Computed values

When Ru(acac)2(CO)2* → Ru(acac)(CO)2* + acac* on Ru(10-15) with 5.9 CO nm⁻² preadsorbed (1.69 nm² cell, acac: acetylacetonate) is calculated with harmonic transition-state theory on r2SCAN+rVV10//rev-vdW-DF2 (remark: the same calculation in rev-vdW-DF2 missed its lab check on clean surfaces' barriers; any barrier to entering the layer is left out; DFT didn't follow the whole path; may be too fast, as any rise to the separated fragments isn't counted), the log10 of the reactive sticking coefficient at 300 °C, neglecting site blocking by the layer is 0.0.